When a substitutional Bi impurity at the Y site (Bi_{Y}) in cubic Y2O3 (charge state 0, at the Y site with 6 O neighbors at 2.28 Å) is calculated with r2SCAN (remark: such values missed their lab check, which had only other elements), the initial-state Y 3d binding-energy shift from the perfect crystal (mean over 6 atoms 3.5 Å from the defect's centre) is 0.00 eV, the initial-state Y 3d binding-energy shift from the perfect crystal (mean over 3 atoms 4.0 Å from the defect's centre) is -0.01 eV and the initial-state Y 3d binding-energy shift from the perfect crystal (mean over 2 atoms 5.3 Å from the defect's centre) is -0.03 eV.